Calculated properties

MgAg2SnTe3Se (Amm2), Cm order with 42% unlike pairs; r²SCAN+rVV10 (remark: doubtful: it includes the strain energy of another functional's geometry); energy relative to the Cm order with 50% unlike pairs: 7.408 meV/atom